gas-phase dissociation Mn(OH)(acac)⁺ → Mn(OH)⁺ + acac, acac: acetylacetonato; ωB97M-V//ωB97X-D3(BJ) (remark: not checked against measurements); D(0 K) 4.23 eV
gas-phase dissociation BPhCl2⁻ → BPhCl + Cl⁻; ωB97M-V//ωB97X-D3(BJ) (remark: not checked against measurements); D(0 K) 2.45 eV
gas-phase dissociation W(CO)5(py)⁺ → W(CO)5 + pyridine⁺, py: pyridine; ωB97M-V//ωB97X-D3(BJ) (remark: not checked against measurements; far from the other functionals); D(0 K) 3.86 eV
gas-phase dissociation SeCl(NEt2)⁻ (in loosely held pieces) → Se(NEt2) + Cl⁻; ωB97M-V//ωB97X-D3(BJ) (remark: not checked against measurements); D(0 K) 0.72 eV
the gas-phase dissociation WHEt5⁺ (rearranged) → WEt5⁺ + H; ωB97M-V//ωB97X-D3(BJ) (remark: not checked against measurements); D(0 K) 2.71 eV
gas-phase dissociation Pt(vtms)(CO)2⁺ → Pt(vtms)(CO)⁺ + CO, vtms: vinyltrimethylsilane; ωB97M-V//ωB97X-D3(BJ) (remark: not checked against measurements; far from the other functionals); D(0 K) 1.11 eV
the gas-phase dissociation YEt2(OH)⁻ (rearranged) → YEt(OH)⁻ + C2H5; ωB97M-V//ωB97X-D3(BJ) (remark: not checked against measurements); D(0 K) 2.23 eV
gas-phase dissociation LaCl2(OEt)⁻ → LaCl2⁻ + OEt; ωB97M-V//ωB97X-D3(BJ) (remark: not checked against measurements; a structure keeps a stray imaginary mode); D(0 K) 4.66 eV
gas-phase dissociation WOCl4(py)⁻ → WCl4(py) + O⁻, py: pyridine; ωB97M-V//ωB97X-D3(BJ) (remark: not checked against measurements; far from the other functionals); D(0 K) 7.49 eV
gas-phase dissociation Ti(CH2tBu)Cl3⁺ → Ti(CH2tBu)Cl2⁺ (rearranged) + Cl; ωB97M-V//ωB97X-D3(BJ) (remark: not checked against measurements; the ion is at best metastable); D(0 K) 2.09 eV
gas-phase dissociation ZrF3(NMe2)⁺ → ZrF3 + NMe2⁺ (rearranged); ωB97M-V//ωB97X-D3(BJ) (remark: not checked against measurements); D(0 K) 1.15 eV
the gas-phase dissociation NbCl5(C2H4)⁻ → NbCl5⁻ + C2H4; ωB97M-V//ωB97X-D3(BJ) (remark: not checked against measurements); D(0 K) 0.27 eV
gas-phase dissociation Y(iPr)Cl2⁻ → YCl2⁻ + iPr; ωB97M-V//ωB97X-D3(BJ) (remark: not checked against measurements); D(0 K) 2.01 eV
gas-phase dissociation CoF(iPr-amd)⁻ → Co(iPr-amd) + F⁻, iPr-amd: N,N'-diisopropylacetamidinato; ωB97M-V//ωB97X-D3(BJ) (remark: not checked against measurements); D(0 K) 3.03 eV
loss of neutral SiCl2 from SiCl2(NiPr2)⁺ in the gas phase, leaving rearranged NiPr2⁺; ωB97M-V//ωB97X-D3(BJ) (remark: not checked against measurements); D(0 K) 0.35 eV
gas-phase dissociation Mo(CO)5(SMe2)⁻ (in loosely held pieces) → Mo(CO)5⁻ + Me2S; ωB97M-V//ωB97X-D3(BJ) (remark: not checked against measurements); D(0 K) 0.22 eV
gas-phase dissociation ScEt2(NH2)⁻ (rearranged) → ScEt2 + NH2⁻; ωB97M-V//ωB97X-D3(BJ) (remark: not checked against measurements); D(0 K) 3.98 eV
gas-phase dissociation NbCl4(OSiMe3)⁻ → NbCl3(OSiMe3)⁻ + Cl; ωB97M-V//ωB97X-D3(BJ) (remark: not checked against measurements); D(0 K) 4.06 eV
gas-phase dissociation SeMe(tBu)⁺ → Se(tBu) + CH3⁺; ωB97M-V//ωB97X-D3(BJ) (remark: not checked against measurements); D(0 K) 4.46 eV
the gas-phase dissociation Y(NMe2)2(OH)⁻ → Y(NMe2)2⁻ + OH; ωB97M-V//ωB97X-D3(BJ) (remark: not checked against measurements); D(0 K) 4.97 eV
gas-phase dissociation Mg(NHMe)(NEtMe)⁺ → Mg(NEtMe)⁺ (rearranged) + NHMe; ωB97M-V//ωB97X-D3(BJ) (remark: not checked against measurements); D(0 K) 2.68 eV
gas-phase dissociation CoCp(CO)(CNMe)⁻ → Co(CO)(CNMe) + Cp⁻, CNMe: methyl isocyanide; ωB97M-V//ωB97X-D3(BJ) (remark: not checked against measurements; the double hybrid and the other functionals disagree; spin-contaminated); D(0 K) 1.57 eV
the gas-phase dissociation PtHMe(cod)⁺ → PtH(cod) + CH3⁺, cod: 1,5-cyclooctadiene; ωB97M-V//ωB97X-D3(BJ) (remark: not checked against measurements); D(0 K) 5.04 eV
gas-phase dissociation ZrH(iPr)3⁻ (rearranged) → Zr(iPr)3 + H⁻; ωB97M-V//ωB97X-D3(BJ) (remark: not checked against measurements); D(0 K) 2.81 eV